DFT (r2SCAN) predicts that Y on Al's site at the threading edge (a-type) dislocation in AlN in P63mc (Burgers vector 1/3⟨11-20⟩, line along [0001], glide plane (1-100), core structure: 4 ring, one defect per 10.0 Å of line) has a shortest interatomic distance from Y in the bulk crystal (charge state 0) of 2.16 Å, a Löwdin atomic charge on Y in the bulk (q = 0) of 1.02 e and a relaxation volume in the bulk, charge state 0 of 12.7 Å3.